We ran r2SCAN on r2SCAN+rVV10 geometries on an unsupported (101) nanosheet comprising 6 cationic layers of t-ZrO2 (P42/nmc) (indexed on a 3.6 × 3.6 × 5.2 Å cell, bare, doped with 1 Ce for Zr per 45 Å² cell, dopants in the middle layers) (remark: not checked against measurements) and found that its solution energy (taking up fluorite CeO2 and giving off monoclinic ZrO2) is 0.354 eV per Ce and its magnitude of the change on doping in the vacuum-level step is 0.01 eV.